DFT results

2H-MoTe2 (space group P63/mmc) with Ge replacing 2.08% of the Te atoms (5.4×10²⁰ cm⁻³) (ordered uncharged dopants in a bulk layered crystal, r2SCAN+rVV10-optimized lattice of the undoped material, spin-orbit effects ignored) was studied in TASK on r²SCAN+rVV10 geometries (remark: not checked against measurements), where its relative valence-band velocity after folding correction, at a hole filling of one per dopant equals 0.68, its unfolded valence-band spectral weight retained at the filling level for one hole per dopant atom equals 69 %, its Ge orbital weight in the valence band at EF for one hole per dopant equals 0.8 % and its undoped valence-band weight on the to-be-substituted atom at EF for a hole density equal to the dopant density equals 0.6 %. Within TASK on r²SCAN geometries, Al-doped ZnTe (F-43m, 6.25% of Zn sites substituted, 1.1×10²¹ cm⁻³) (regular array of uncharged dopant atoms, r2SCAN+rVV10-optimized cell of the undoped host, spin-orbit effects omitted) (remark: not checked against measurements) is found to have a band velocity at the Fermi surface normalized to the undoped band's (corrected for the dopant array's band folding) of 1, a Bloch character of the unfolded band at the Fermi energy of 94 %, a contribution of aluminum orbitals to the band on the Fermi surface (FS) of 6.8 % and a pre-doping band weight on the replaced atom at EF of 3.3 %.